DFT results

Ga₆AlBAs₈ (space group Pm) by BEEF-vdW => calculated max. energy gap near EF 0.319 eV, calculated ε(lowest unoccupied) − ε(highest occupied) 0.319 eV
Si (space group P2₁/m), neutral interstitial He atom (Heᵢ), supercell of 36 atoms by HSE06 hybrid DFT => calculated max. energy gap near EF 1.361 eV, calculated ε(lowest unoccupied) − ε(highest occupied) 1.361 eV; vs measured: undoped Si (phase not stated): band gap = 1.12 eV (indirect, intrinsic)